Simulation summary

compound & space group & system & theory & remark & result \\
\hline
IrWO5 & Pm & nitrogen replacing oxygen (next to 1 Ir and 1 W), 1 in 20 & r2SCAN meta-GGA & - & cell parameter a 3.903 angstrom; unit-cell parameter b 3.753 angstrom; lattice constant c 6.498 angstrom; ⟨d_NN⟩ (dopant site, 2-fold coordination) 1.807 angstrom; atomic volume change ΔΩ/Ω_0 -0.207 % \\
MnFeGe & P31m & silicon replacing germanium (next to 6 Fe and 3 Mn), 1 in 9 & r2SCAN meta-GGA & - & D(E) averaged from about 0.4 eV below to about 0.4 eV above E_F 0.540 states/eV per atom; spin polarization near E_F -62.29 %; net magnetic moment of the simulation cell (spin only) 46.7 Bohr magnetons; max. atomic spin moment m_s 3.399 Bohr magnetons \\
Sc3RuCo2Sn3 & P-62m & - & HSE06 hybrid DFT & doubtful: it includes the strain energy of another functional's geometry & formation energy -0.54 eV/atom \\
Y2ZnSn & P21/m & (010) surface, 8.4 Å film & BEEF-vdW & doubtful: it includes the strain energy of another functional's geometry & surface energy σ 1.06 J/m^2 \\
AgAu5In2 & C2 & - & MACE-MPA-0 (machine-learned potential) & - & atomic volume 19.0 Å³/atom \\
KVCl6 & F-43m & - & r2SCAN meta-GGA & - & cell parameter a 9.697 angstrom \\
Cs2AgVS4 & Fddd & (010) surface, 17.4 Å film & DFT-LDA & - & IP 4.48 eV \\
TaWCo4 & P63mc & (10-10) surface, 4.0 Å film & HSE06 hybrid DFT & - & calculated band gap E_g 0.00 eV \\
Ti2IrSi2 & C2/m & - & r2SCAN meta-GGA & - & cell parameter a 9.738 angstrom; unit-cell parameter b 3.863 angstrom; lattice constant c 8.996 angstrom; density ρ 7.658 g/cm3; mean nearest-neighbor separation 2.445 angstrom; ∠(a, c) of the conventional cell 118.1 deg \\
Sc3PdGe3 & C2/m & - & GGA-PBEsol & - & D(E) averaged from about 0.4 eV below to about 0.4 eV above E_F 0.493 states/eV per atom \\
Pb4SnSSe4 & I4/m & (100) surface, 19.1 Å film & N12-SX & - & calculated band gap E_g 1.32 eV \\
SbS2 & C2/m & - & r2SCAN+D3(BJ) & - & formation energy -0.33 eV/atom \\
ordered Al2Sn0.5Ge0.5Te & I-4 & - & HSE06 hybrid DFT & - & hole effective mass m_h* harmonically averaged over directions 0.224 m0; ΔE_mix vs. I-42d Al2GeTe and I-42d Al2SnTe 6.786 meV atom⁻¹ \\
CaBi2O6 & P42/mnm & neutral bismuth vacancy, 36-atom cell, from the pure elements & r2SCAN meta-GGA & - & E_form 10.48 eV \\
Ti2GaC MAX phase & P63/mmc & (10-10) surface, 10.5 Å film & HSE06 hybrid DFT & - & calculated band gap E_g 0.00 eV \\
Ir4Co5 & I4/mmm & - & DFT-LDA & - & D(E) averaged from about 0.4 eV below to about 0.4 eV above E_F 1.514 states/eV per atom; spin polarization near E_F -0.31 %; max. atomic spin moment m_s 0.701 Bohr magnetons \\